Calculated properties

compound & case & theory & remark & quadrupole coupling C_Q of ¹⁷O [MHz] & field-gradient asymmetry η \\
\hline
amorphous In-Ga-Zn oxide (In:Ga:Zn = 3:1:2) & O atom (bonded to 3 In and 1 Zn at 2.06 to 2.30 Å), defect-free, quenched sample 3 & r2SCAN & such values missed their lab check; a learned potential made the glass; the sign means little, as η is near 1 & -2.81 & 0.97 \\